Calculated properties

We ran HSE06 on r²SCAN geometries on an In atom (neighbours O at 2.07, 2.13, 2.13, 2.14 and 2.20 Å; nearest metal In at 3.21 Å; 2.72 Å from the defect) at an O vacancy with one H 2.6 Å away (charge 0; as H on metal; the missing O was bonded to 4 In; the metals nearest to the vacant site are In at 2.1 Å, In at 2.2 Å, In at 2.6 Å, In at 2.7 Å and Ga at 3.6 Å) in underdense amorphous InGaZnO4 of density 5.53 g/cm³ (remark: not checked against measurements; a learned potential made the glass; this method's Ga and In couplings were 30 to 70% too small in two measured radicals; the isotropic part lacks core polarization; this form is never the stable one in HSE06) and found that its isotropic hyperfine constant A_iso of ¹¹⁵In is -16.1 MHz, its ¹¹⁵In hyperfine interaction along the principal axis of weakest coupling is -15.8 MHz, its principal hyperfine parameter A_ii of ¹¹⁵In (second largest in magnitude) is -16.1 MHz and its principal value of A(¹¹⁵In) with the largest magnitude is -16.5 MHz.